Cl-Si(111) surface, reaction GeH2(g) + Cl* → GeH2Cl* (insertion in a surface bond) at a surface Si atom, 1.15 nm² supercell; HSE06-D3(BJ)//r²SCAN+rVV10 with a ωB97M-V cluster correction (remark: not checked against measurements); reactant adsorption energy (negative if bound) -0.29 eV; relative energy of the product (non-interacting reactants taken as zero) -1.58 eV